Calculated properties

Within DFT-PBEsol, a 2D sheet of Zr2Sn2S4TeSe3 is found to have an energy of mixing from ZrSnS2Se2 and ZrSnS2Te2 as such sheets of 0.429 meV/atom.
Within DFT-r2SCAN, a sheet of ZrSnS2TeSe (remark: doubtful: it includes the strain energy of another functional's geometry) is found to have an energy of mixing from ZrSnS2Se2 and ZrSnS2Te2 as such sheets of 4.284 meV/atom.